Calculated properties

hydroxylated m-ZrO2(001) (7.5 bridging OH nm⁻²) after exchange of 1.9 OH nm⁻² for F, reaction OH(surface) + HF(g) → F(surface) + H2O(g), 1.07 nm^2 surface supercell by HSE06//r2SCAN+rVV10 (remark: not checked against measurements) => ΔE_r averaged over coverage from 0 to this value -0.51 eV, average ΔE of reaction over the coverage range from 0.9 per nm² to the present coverage -0.50 eV
initially bare Ru(0001), after adsorbing 11.9 I per nm², reaction 1/2 I2(g) → I(surface), 0.76 nm² cell by RPBE//r2SCAN+rVV10 (remark: r2SCAN+rVV10 missed its lab check; a rebuilt layer, which a real surface needn't reach) => ΔE_r averaged over coverage from 0 to this value -0.50 eV, average ΔE of reaction over the coverage range from 7.9 per nm² to the present coverage 0.37 eV
initially pristine α-MoO3(010) with HCl adsorbed at 1.5 nm⁻², reaction HCl(g) → HCl(surface, split or whole), 1.29 nm^2 surface supercell by RPBE//r2SCAN+rVV10 (remark: not checked against measurements; the slab may be too thin) => ΔE_r averaged over coverage from 0 to this value 0.12 eV, average ΔE of reaction over the coverage range from 0.8 per nm² to the present coverage 0.11 eV
initially bare ZrN(100), after replacing 2.4 N per nm² by 2 O each, reaction N(surface) + O2(g) → 2 O(surface) + 1/2 N2(g), 0.84 nm² cell by rev-vdW-DF2//r2SCAN+rVV10 (remark: not checked against measurements; a rebuilt layer, which a real surface needn't reach) => ΔE_r averaged over coverage from 0 to this value -5.85 eV
initially pristine α-Al2O3(1-102) with HBr adsorbed at 1.6 nm⁻², reaction HBr(g) → HBr(surface, split or whole), 1.22 nm^2 surface supercell by RPBE//r2SCAN+rVV10 (remark: not checked against measurements) => ΔE_r averaged over coverage from 0 to this value -1.41 eV, average ΔE of reaction over the coverage range from 0.8 per nm² to the present coverage -1.40 eV
originally adsorbate-free β-Si3N4(10-10) with 1.5 × 10¹⁴ N atoms/cm² each replaced by 3 Br, reaction N(surface) + 3 HBr(g) → 3 Br(surface) + NH3(g), 1.32 nm^2 surface supercell by HSE06//r2SCAN+rVV10 (remark: not checked against measurements; a rebuilt layer, which a real surface needn't reach) => ΔE_r averaged over coverage from 0 to this value -5.17 eV, average ΔE of reaction over the coverage range from 0.8 per nm² to the present coverage -3.35 eV
fluorinated anatase TiO2(001) (F_term = 4.7 nm⁻²) after exchanging 1.6 O nm⁻² for 2 F each, reaction O(surface) + 2 HF(g) → 2 F(surface) + H2O(g), 1.28 nm^2 surface supercell by RPBE//r2SCAN+rVV10 (remark: not checked against measurements; a rebuilt layer, which a real surface needn't reach) => ΔE_r averaged over coverage from 0 to this value -0.78 eV, average ΔE of reaction over the coverage range from 0.8 per nm² to the present coverage -0.71 eV
Mo(211) + 12.4 S/nm² (adsorbed on the bare surface), reaction 1/2 S2(g) → S(surface), 0.97 nm^2 surface supercell by r2SCAN+rVV10 (remark: this method missed its lab check; a rebuilt layer, which a real surface needn't reach; r2SCAN+rVV10's magnetism here may be an artefact) => ΔE_r averaged over coverage from 0 to this value -2.94 eV, average ΔE of reaction over the coverage range from 8.3 per nm² to the present coverage -1.84 eV
Ir(100) + 3.4 N/nm² (adsorbed on the bare surface), reaction N(g) → N(surface), 1.18 nm^2 surface supercell by r2SCAN+rVV10 (remark: this method missed its lab check; a rebuilt layer, which a real surface needn't reach) => ΔE_r averaged over coverage from 0 to this value -5.18 eV
initially bare Si0.5Ge0.5(100), with buckled dimers (p(2×2)), after adsorbing 3.3 O per nm², reaction H2O(g) → O(surface) + H2(g), 1.23 nm² cell by r2SCAN+rVV10 (remark: this method missed its lab check on metals; a rebuilt layer, which a real surface needn't reach; one random arrangement of the alloy) => ΔE_r averaged over coverage from 0 to this value -1.51 eV
Pd(111) + 7.6 O/nm² (adsorbed on the bare surface), reaction 1/2 O2(g) → O(surface), 0.79 nm^2 surface supercell by rev-vdW-DF2//r2SCAN+rVV10 (remark: r2SCAN+rVV10 missed its lab check; a rebuilt layer, which a real surface needn't reach; its electronic state is in doubt; r2SCAN+rVV10's magnetism here may be an artefact) => ΔE_r averaged over coverage from 0 to this value -1.07 eV, average ΔE of reaction over the coverage range from 5.1 per nm² to the present coverage -0.62 eV
initially bare Ge(100), with buckled dimers (p(2×2)), after adsorbing 1.6 I per nm², reaction I(g) → I(surface), 1.28 nm² cell by r2SCAN+rVV10 (remark: this method missed its lab check on metals) => ΔE_r averaged over coverage from 0 to this value -2.73 eV
Nb(110) + 9.8 Br/nm² (adsorbed on the bare surface), reaction Br(g) → Br(surface), 0.92 nm^2 surface supercell by r2SCAN+rVV10 (remark: this method missed its lab check) => ΔE_r averaged over coverage from 0 to this value -4.02 eV
4H polytype SiC(11-20), adsorbed Br coverage 3.7 nm⁻² on the initially clean surface, reaction Br(g) → Br(surface), 1.07 nm^2 surface supercell by r2SCAN+rVV10 (remark: this method missed its lab check on metals) => ΔE_r averaged over coverage from 0 to this value -3.17 eV
InP(110) + 12.2 O/nm² (adsorbed on the bare surface), reaction 1/2 O2(g) → O(surface), 1.47 nm^2 surface supercell by r2SCAN+rVV10 (remark: this method missed its lab check on metals; a rebuilt layer, which a real surface needn't reach) => ΔE_r averaged over coverage from 0 to this value -3.13 eV, average ΔE of reaction over the coverage range from 8.2 per nm² to the present coverage -3.19 eV
restructured, hydroxylated h-La2O3(0001) surface bearing OH, after uptake of 5.0 HCl molecules per nm², reaction HCl(g) → HCl(surface, split or whole), 1.20 nm^2 surface supercell by rev-vdW-DF2//r2SCAN+rVV10 (remark: not checked against measurements; a rebuilt layer, which a real surface needn't reach) => ΔE_r averaged over coverage from 0 to this value -2.01 eV, average ΔE of reaction over the coverage range from 3.3 per nm² to the present coverage -1.89 eV